Computed values

We ran r2SCAN on a (110) slab of Au-Hg-Cd compound AuHgCd₂ in I4/mmm, no. 139 and found that its surface energy is 0.35 J m-2. When CuBe₆AlSe₈ (copper beryllium aluminum selenide) in P4̄2m, no. 111 (temperature: 300) is calculated with Boltzmann equation in PET-MAD, on a structure that the potential relaxed and DFT didn't, the mean LTC at 300 K (phonon Boltzmann equation, machine-learned force field) is 16.08 W m⁻¹ K⁻¹, the highest principal lattice thermal conductivity at 300 K from the Peierls–Boltzmann equation with a machine-learned force field is 17.45 W m⁻¹ K⁻¹, the MLIP-BTE phonon thermal conductivity at 300 K, minimised over all directions is 13.32 W m⁻¹ K⁻¹, the max/min LTC anisotropy at 300 K (MLIP-BTE) is 1.31, the directionally averaged lattice thermal conductivity κ_L of the isotopically pure crystal at 300 K from the phonon BTE with an ML potential is 17.68 W m⁻¹ K⁻¹ and the average phonon linewidth-to-frequency ratio at 300 K from the Boltzmann transport equation with a machine-learned interatomic potential is 0.56 %. We ran r2SCAN on the (101) surface of HoCoSn in Pnma and found that its work function φ is 3.44 eV. When Cs2Li2TiO4 in P-1 is calculated with HSE06, the E_form is -2.29 eV/atom. We ran r2SCAN on MgMnNi₄Ge₂ (magnesium manganese nickel germanide) in Fd3̄m, no. 227 and found that its theoretical E_gap is 0.00 eV. When a (210) slab of Fe-Ga-Al compound Fe₇Ga₅Al₁₉ in Pm, no. 6 (without spin polarization) is calculated with r2SCAN (remark: may be polar), the surface energy is 1.61 J m-2. When RaPbF6 in P21/c is calculated with r2SCAN, the K_0 is 47 GPa. When Sc₃SiO in Pm3̄m, no. 221 is calculated with PBEsol, the magnetic moment is 0.00 μB/atom.